Computed values

Within r2SCAN, CaLaPd2Sb2 (P-3m1, #164) is found to have a density of states N(E) averaged over approximately E_F ± 0.2 eV of 0.385 states/eV per atom, a G_VRH of 28.31 GPa, a Young's modulus E in the Hill approximation of 74.90 GPa, a second-order elastic constant C11 of 145.8 GPa, a second-order elastic constant C12 of 97.42 GPa and a second-order elastic constant C13 of 36.56 GPa.
ScZr2AgCu2Al3 (Amm2, #38) was studied in PBEsol, where its density of states N(E) averaged over approximately E_F ± 0.2 eV equals 0.529 states/eV per atom, its G_VRH equals 61.84 GPa, its Young's modulus E in the Hill approximation equals 158.2 GPa, its Hill-averaged Poisson ratio equals 0.280, its longitudinal wave velocity of the polycrystalline aggregate equals 5.844 km/s and its transverse sound velocity v_t of the polycrystalline aggregate equals 3.233 km/s.
Sr2CaInN (P4/mmm) was studied in LAK, where its density of states N(E) averaged over approximately E_F ± 0.2 eV equals 0.784 states/eV per atom.
Within rSCAN, IrRhCdAl (F-43m, #216) is found to have a density of states N(E) averaged over approximately E_F ± 0.2 eV of 0.295 states/eV per atom and an average Fermi velocity of 7.900 10⁵ m/s.
Mg3Sn2Se5 (R-3m) (on the lattice of Mg3Zn2Se5) was studied in PBEsol, where its density of states N(E) averaged over approximately E_F ± 0.2 eV equals 0.034 states/eV per atom.
Zr2In (I4/mmm) was studied in LDA, where its density of states N(E) averaged over approximately E_F ± 0.2 eV equals 0.955 states/eV per atom and its average Fermi velocity equals 3.535 10⁵ m/s.
rutile niobium dioxide was studied in LDA, where its density of states N(E) averaged over approximately E_F ± 0.2 eV equals 0.494 states/eV per atom.
Ti4PAsBiSb (P2/m, #10) ((001) in-plane biaxial strain of +3%, no out-of-plane cell relaxation) was studied in HISS+SOC, where its density of states N(E) averaged over approximately E_F ± 0.2 eV equals 0.385 states/eV per atom, its energy relative to the unstrained structure equals 26.12 meV atom⁻¹ and its average in-plane stress (tensile positive) equals 6.984 GPa.